| Compound | Symmetry | System | Theory | Remark | Result |
|---|---|---|---|---|---|
| Y3Ni4Ga4 | Immm | - | r2SCAN meta-GGA | - | shear modulus G 37 GPa; modulus of elasticity 98 GPa |
| Ti4V3 | P21/m | (010) surface | r2SCAN meta-GGA | - | surface energy per unit area 2.1 J m⁻² |
| Mg2NbN3 | P21/c | - | HSE06 hybrid DFT | - | calculated minimum vertical gap between the valence and conduction bands 2.31 eV; calculated fundamental gap including spin–orbit effects 2.31 eV; ρ_calc 4.86 g/cm^3; energy relative to the most stable decomposition products 11 meV/atom |
| Sc2N | I41/amd | - | r²SCAN, from the optical spectrum | - | Drude plasma frequency 2.34 eV |
| LiZr3In4 | P4/mmm | - | r²SCAN+rVV10 | - | net magnetic moment μ 0.0 μB per atom |
| ZrSi2O6 | C2/c | - | r2SCAN meta-GGA | - | largest principal value of the r2SCAN BTE lattice thermal conductivity tensor at room temperature 12.20 W/m-K |
| lead diselenide (PbSe2) | R-3m | - | r²SCAN+rVV10 | - | net magnetic moment μ 0.0 μB per atom |
| Ni2Bi3 | R-3c | - | r²SCAN+rVV10 | - | ρ_calc 11.34 g/cm^3; energy relative to the most stable decomposition products 17 meV/atom; cohesion energy 3.48 eV atom⁻¹; N(EF) 0.54 per eV per atom |
| gallium orthoniobate (GaNbO4) | C2/m | - | Boltzmann equation in r²SCAN | - | fractional contribution of intermode tunnelling to κph at room temperature from the phonon Boltzmann equation in r2SCAN 5.82 %; r2SCAN Boltzmann-transport lattice thermal conductivity anisotropy (highest/lowest direction) at room temperature 1.45; smallest principal value of the lattice thermal conductivity tensor at room temperature calculated with the r²SCAN functional 7.60 W/m-K; r2SCAN Boltzmann-equation mean phonon linewidth relative to frequency at room temperature 2.35 %; orientation-averaged phonon thermal conductivity at room temperature from r²SCAN Boltzmann transport calculations 9.23 W/m-K |
| defect chalcopyrite cobalt thiogallate | - | - | Boltzmann equation in r²SCAN+rVV10 | without scattering by spins | r2SCAN Boltzmann-transport lattice thermal conductivity anisotropy (highest/lowest direction) at room temperature 1.27; smallest principal value of the lattice thermal conductivity tensor at room temperature from the Boltzmann transport equation with r²SCAN 14.78 W/m-K; average lattice thermal conductivity at room temperature (r2SCAN+rVV10) 16.09 W/m-K |
| CsYZnTe3 | Cmcm | - | r2SCAN meta-GGA | - | e-ph coupling parameter for 0.1 doped holes per atom using the r²SCAN functional 0.30; r2SCAN logarithmically averaged phonon energy ħω_log at a doping of 0.1 holes per atom 5.9 meV; r2SCAN-based critical temperature for superconductivity in anisotropic theory under p-type doping of 0.1 holes per atom 0.0 K; r2SCAN-calculated critical temperature for superconductivity at a hole doping level of 0.1 per atom 0.0 K |
| Ta4MoC4 | I4/m | - | the Boltzmann equation for a metal (on r²SCAN's electron-phonon coupling, with PBEsol's spin-orbit correction) | - | electronic mean free path ℓ at room temperature from r²SCAN, with any spin–orbit coupling correction included 7.2 nm; phonon-limited electrical resistivity at room temperature 30.12 μΩ·cm; 300 K resistivity of 8-nm-wide square nanowires from r2SCAN, corrected for spin-orbit interaction where applicable 42.9 μΩ·cm; τ_Drude (300 K, r2SCAN, SOC-corrected where applicable) 11.2 fs; ρ_max/ρ_min over directions (r2SCAN, SOC-corrected where applicable) 1.53; phonon-limited resistivity at room temperature along the most conductive direction (r2SCAN, with any spin-orbit correction) 26.65 μΩ·cm |
| Co3Pd8 | C2/m | - | r2SCAN meta-GGA | - | average volume per atom 14 A^3/atom |
| MgGa2SnN4 | Pmn21 | - | HSE06 hybrid DFT | - | calculated minimum vertical gap between the valence and conduction bands 2.57 eV |
| (101) ordered Mg0.5Zn0.5GeAs2 surface | I-4 | - | r²SCAN+rVV10 | - | surface energy per unit area 0.8 J m⁻² |
| Mn2Rh | I4/mmm | - | r2SCAN meta-GGA | - | shear modulus G 72 GPa; modulus of elasticity 184 GPa |
| ordered Mg0.8Zn0.2Se | R3m | - | Boltzmann equation in r²SCAN | - | fractional contribution of intermode tunnelling to κph at room temperature from the phonon Boltzmann equation in r2SCAN 0.92 %; r2SCAN Boltzmann-transport lattice thermal conductivity anisotropy (highest/lowest direction) at room temperature 1.41; smallest principal value of the lattice thermal conductivity tensor at room temperature calculated with the r²SCAN functional 11.01 W/m-K; r2SCAN Boltzmann-equation mean phonon linewidth relative to frequency at room temperature 0.81 %; orientation-averaged phonon thermal conductivity at room temperature from r²SCAN Boltzmann transport calculations 14.02 W/m-K |
| (1-20) La4Ce7O20 surface | P-1 | - | r2SCAN meta-GGA | - | surface energy per unit area 0.8 J m⁻² |
| MgCd2O3 | P-3m1 | temperature: 300 | r2SCAN meta-GGA | - | r2SCAN BTE lattice thermal conductivity along c at room temperature 5.97 W/m-K |
| Y3Au3Sb4 | I-43d | - | AMSET without the carriers' screening of phonons (r²SCAN's bands fitted to HSE06's, with spin-orbit coupling) | - | POP share of the total electron scattering rate at 600 K (pure crystal) 94 %; n-type power factor anisotropy at 600 K (AMSET, best-axis peak over worst-axis value at the same doping) 1.0; AMSET power factor at 600 K and optimal electron doping along the most favourable axis 65.2 μW/(cm K²); electron conductivity σn at 600 K (10¹⁹ electrons/cm³, AMSET) 212 S/cm; AMSET-calculated mobility at 600 K for an electron concentration of 10¹⁹ cm⁻³ 133 cm²/(V s) |
| HoNiO3 | Pnma | - | r2SCAN meta-GGA | - | spectral width of the hyperbolic region 0.00 eV; C* (CIE L*C*h) 4; L* 56; red–green coordinate a* -3; b* 3; smallest principal value of ħω_p 2.21 eV |
| Zr5ZnSb3 | P63/mcm | - | Ziman's formula (on r²SCAN's electron-phonon coupling, with PBEsol's spin-orbit correction) | - | r2SCAN phonon-limited temperature coefficient of resistivity α at room temperature with any correction for spin-orbit coupling 0.361 % per K |
| Ba6Bi3O2 | I4/mmm | - | r²SCAN+rVV10 | - | net magnetic moment μ 0.0 μB per atom |
| Lu2MoO6 | C2/c | - | HSEsol | - | net magnetic moment μ 0.0 μB per atom |
| Ca2ZnGe3 | P63/mmc | - | r2SCAN meta-GGA | - | net magnetic moment μ 0.0 μB per atom |
| HgCd2Te3 | Cc | - | r²SCAN+rVV10 | - | ρ_calc 6.46 g/cm^3; energy relative to the most stable decomposition products 4 meV/atom; cohesion energy 2.21 eV atom⁻¹ |
| hexagonal Laves phase HfFe2 | - | - | r²SCAN+DMFT at 600 K with a fixed double counting, paramagnetic, with an assumed rate for phonons | - | electrical resistivity at 600 K from dynamical mean-field theory 114 μΩ·cm |
| beta-zirconium monosilicide | - | - | r2SCAN meta-GGA | - | net magnetic moment μ 0.0 μB per atom |
| indium(II) oxide (InO) | I4/mmm | - | G₀W₀@r²SCAN (with r²SCAN's spin-orbit coupling added) | - | calculated smallest direct gap from G0W0 with spin-orbit coupling 2.01 eV; calculated G0W0+SOC direct–fundamental gap difference 0.00 eV |
| Sc2Au3Ga5 | Ibam | - | r2SCAN meta-GGA | - | ρ_calc 9.35 g/cm^3; energy relative to the most stable decomposition products 76 meV/atom; cohesion energy 3.73 eV atom⁻¹; N(EF) 0.39 per eV per atom |
| Ga2GeTe | I-42d | - | r²SCAN+rVV10 | - | largest principal value of the r2SCAN BTE lattice thermal conductivity tensor at room temperature 11.05 W/m-K |
| Sr2FeUO6 | P21/c | - | Boltzmann equation in r²SCAN+U | without scattering by spins | κ_lat anisotropy ratio (max/min) at room temperature from BTE calculations using r2SCAN with a Hubbard U correction 1.10; minimum over directions of the lattice thermal conductivity κl at room temperature from Boltzmann transport using r2SCAN with a Hubbard U correction 3.19 W/m-K; κl,avg at room temperature from r²SCAN+U 3.32 W/m-K |